First-principles data

monoclinic Ca₂AlRuO₆ (calcium aluminum ruthenium oxide) in #12 / DFT-r2SCAN / electron mass 4° off the [101̄] direction 7.4 m₀ / electron effective mass along [010] 13 m₀ / electron effective mass along a direction 24° from the reciprocal axis c* 20 m₀
rhombohedral AcFe₃(BO₃)₄ in #155 / r2SCAN+U / electron eff. mass (ab plane) 50 m₀
rhombohedral YbBiBr₆ (ytterbium bismuth bromide) in #146 / r2SCAN+rVV10 / electron eff. mass (ab plane) 47 m₀ / conduction-band effective mass along c 12 m₀
triclinic C₁₃H₁₄N₆O₂ in #2 / r2SCAN+rVV10 / electron mass 15° off the [11̄0] direction 3.4 m₀ / electron mass 15° off the [110] direction 4.7 m₀ / effective mass m_n* for electrons 11° away from the c axis 16 m₀
Y4Bi2S9 in P-3c1 / r2SCAN+rVV10 / electron eff. mass (ab plane) 1.7 m₀ / conduction-band effective mass along c 1.8 m₀
monoclinic K₃LaPu₂S₆ (potassium lanthanum plutonium sulfide) in #12 / r2SCAN+rVV10 / electron effective mass along a 7.2 m₀ / electron effective mass along [010] 8.2 m₀
CsNa(NO3)2 in C2/c / DFT-r2SCAN / electron mass 3° off the [101] direction 3.8 m₀ / electron effective mass along [010] 4.5 m₀ / electron mass 11° off the [101̄] direction 13 m₀
trigonal TlCrPuO₆ (thallium chromium plutonium oxide) in #163 / DFT-r2SCAN / electron eff. mass (ab plane) 27 m₀ / conduction-band effective mass along c 19 m₀